{"formula": "K2MnBr4Cl2", "sg": "C2/m", "xc": "r²SCAN+U+rVV10", "shortest Mn–Cl distance [angstrom]": 2.28, "shortest Mn–Br distance [angstrom]": 2.48, "shortest K–Cl distance [angstrom]": 3.20}